{"compound": "clean W(110)", "system": "ordered monolayer of the thiol C18H38S (R-SH → RS* + ½ H2, R = octadecyl), molecules packed at 4.72 per nm², 1 to a cell", "method": "rev-vdW-DF2", "number of gauche bonds in the tails [per cell]": 0, "mean number of bonds to the surface [per molecule]": 3, "mean bond length from the molecule's S to the surface's W [Å]": 2.48}
{"compound": "amorphous InGaZnO4 surface with 6.9 OH groups per nm²", "system": "band of the O-H stretch of OH bonded to Ga and In (one mode per cell) at the reacting site after the step O-H* + AlMe3 → O-AlMe2* + CH4, cell area 1.2 nm²", "method": "rev-vdW-DF2", "remark": "one small patch, and a learned potential made the glass; the product may have lower forms", "mean length of the stretching bonds [Å]": 0.974}
{"compound": "rock-salt MgO", "system": "Re(Mg), q = +2, S = 3/2, without phonon–carrier scattering, n_def = 1×10²⁰ cm⁻³", "method": "r2SCAN + T-matrix and Boltzmann transport", "remark": "this method missed its lab check on dopants that give free carriers; the defect's scattering is probably a little low; leaves out scattering by the defect's spin or reorientation", "lattice thermal conductivity at 200 K [W/(m K)]": 48.1, "lattice thermal conductivity at 400 K [W/(m K)]": 28.3, "lattice thermal conductivity at 600 K [W/(m K)]": 19.4}
{"compound": "SnO2(110) (rutile, fluorinated, F coverage 9.3 nm⁻²)", "system": "reaction Sn(SCH3)* + F* + CH3SH(g) → Sn(SCH3)2* + HF(g) at a top Sn atom (originally bonded to 5 O and 1 F), 1.29 nm² surface cell", "method": "HSE06-D3(BJ)//r2SCAN+rVV10", "remark": "not checked against measurements; a state may be metastable; a structure isn't fully relaxed; its electronic state is in doubt; sensitive to the slab's thickness", "reaction energy of the ligand's uptake [eV]": 1.79}
{"compound": "In-Ga-O in the amorphous phase (In:Ga at. ratio 3:1)", "system": "Ga atom (bonded to 4 O; 2.36 Å from the defect) at interstitial H (charge -1; as a hydroxyl; nearest metals Ga at 2.4 Å, In at 2.4 Å, In at 2.5 Å, In at 2.7 Å and In at 3.5 Å)", "method": "LAK on r2SCAN geometries", "remark": "such values missed their lab check; a learned potential made the glass; metals trap two of the electrons, and in HSE06 such forms are almost never as stable as charge +1; includes a lasting rearrangement of the glass", "quadrupole coupling C_Q of ⁷¹Ga [MHz]": 25.3}
{"compound": "nickel substituted for silicon at the (131) twin boundary in C54-structured TiSi2", "system": "areal solute density 1/0.73 nm⁻², indices referred to a cell with a < b < c", "method": "DFT (PBEsol)", "remark": "not checked against measurements", "segregation energy from a substitutional site in bulk TiSi2 (negative if bound) (most stable site) [eV]": -1.20}
{"compound": "O-deficient site (V_O) with added S close to the a-SiO2/a-InGaZnO4 interface", "system": "depth in a-SiO2 = 1.6 Å, relative to interface 1", "method": "HSE06 hybrid DFT", "remark": "one site in one model", "net spin moment (charge state +2) [μB]": 0.00, "length of the S atom's shortest bond, to O (charge state +2) [Å]": 1.660, "intrinsic atomic orbital (IAO) charge of the S atom (charge state +2) [e]": 0.33}
{"compound": "diffusion of the pair of substitutional Sb and a vacancy on Si sites along the (103)[010] symmetric tilt grain boundary in C11b WSi2", "method": "RPBE", "remark": "not checked against measurements", "segregation energy from the same defect in bulk WSi2 (negative if bound) [eV]": -1.01}
{"compound": "fluorinated α-Al2O3(0001) with 15.3×10¹⁴ F/cm²", "system": "ligand transfer F* + CH3COCl → Cl* + CH3COF, which hands Cl to a top Al atom (originally bonded to 3 O and 3 F), 1.37 nm² surface cell", "method": "rev-vdW-DF2//r2SCAN+rVV10", "remark": "not checked against measurements; a surface atom is also pulled from its site", "reaction energy (from the separated reactants to the adsorbed products, before desorption) [eV]": 1.97}
{"compound": "H_O in a-InHfO (In:Hf = 5:1)", "system": "H attached to In (1.86 Å) and a second In (2.01 Å), 2.64 Å from the closest O, charge state q = +1", "method": "r2SCAN meta-GGA", "remark": "a learned potential made the glass; this method's wavenumbers just missed their lab check", "highest harmonic wavenumber of H [cm-1]": 1504, "Bader charge of H [e]": -0.46}
{"compound": "antimony-doped R3m InGaZnO4 with a dopant concentration of 3.1×10²¹ cm⁻³ (25% of the gallium sites)", "system": "crystal with separate Ga and Zn layers, neutral dopants in a periodic supercell, undoped r2SCAN lattice parameters, C_s site symmetry, without SOC", "method": "r2SCAN meta-GGA", "remark": "not checked against measurements", "mean energy of the Sb p level in the conduction band (above the valence band edge) [eV]": 3.69, "bottom of the Sb p level in the conduction band (above the valence band edge) [eV]": 3.06, "top of the Sb p level in the conduction band (above the valence band edge) [eV]": 4.51, "filling of the Sb p level in the conduction band [%]": 0.0, "share on Sb of the Sb p level in the conduction band [%]": 36}
{"compound": "(110) surface of germanium with one H atop every top-layer Ge atom", "system": "etch step Br2(g) → Br (held as an anion, near the surface but with no covalent bond to it) + Br (on the site's own Ge and its neighbour Ge), with the surface's Ge-Ge parted (the first reaction of Br2 near the Ge-Ge back bond of (*Ge)(*GeH)2GeBr), 1.36 nm² surface cell", "method": "rev-vdW-DF2//r2SCAN+rVV10", "remark": "not checked against measurements", "adsorption energy before reaction (negative if bound) [eV]": -0.41, "reaction energy (from the separated reactants to the product) [eV]": 0.20}
{"compound": "quartz-type GeO2", "system": "F(O)–Hf(Ge) pair, charge 0, spin 1/2, about C1 symmetry, nucleus: O with 2 Ge at 1.74 to 1.77 Å, 1.77 Å from the atom with the most spin, the lower in isotropic coupling's size of 2 such", "method": "r2SCAN on HSE06 geometries", "remark": "this charge is never the stable one", "quadrupole coupling eQVzz/h of ¹⁷O [MHz]": -7.51, "net spin on the atom (in its Voronoi cell) [electrons]": 0.066}
{"compound": "β-Ga2O3 (010) surface without adsorbates", "system": "surface Ga atom (bonded to 3 O, and to S of the adsorbate; level with the adsorbate-free surface's top heavy atom; one of 2 alike) beside reacted H2S (split into SH (on Ga) and H (on O)), θ = 0.73 nm⁻²", "method": "PBEsol ΔSCF on r2SCAN+rVV10 geometries", "remark": "its lab check passed, but had no case like this; the surface is metastable, as it has a lower form; its calibration, in a metal, may not carry over; other products may be lower", "core-level Ga 2p3/2 binding energy (from the vacuum level of the adsorbate-free surface, calibrated to one measured line) [eV]": 1122.89}
{"compound": "Cu", "space_group": "Fm-3m", "system": "solute Au on the (111) surface, unreconstructed, with the A step (close-packed, with a square microfacet), on the vicinal (557) surface with terraces 12.4 Å wide, one Au per 7.6 Å of step, with Au in place of a top-layer Cu atom in the terrace's middle", "method": "DFT (PBEsol)", "height above the unrelaxed terrace [Å]": 0.16, "shortest Au-Cu distance [Å]": 2.57}
{"compound": "wurtzite AlN", "space_group": "P63mc", "system": "Be on Al's site next to C on N's site, charge -1, spin 1/2, about C3v symmetry, nucleus: Al with 3 N at 1.89 to 1.93 Å and 1 C at 1.90 Å, 1.9 Å from the atom with the most spin, mean of 3 alike", "method": "HSE06 hybrid DFT", "remark": "the isotropic part lacks core polarization", "isotropic ²⁷Al hyperfine coupling a [MHz]": -25.2, "axial ²⁷Al hyperfine coupling b (A∥ = a + 2b) [MHz]": 2.34}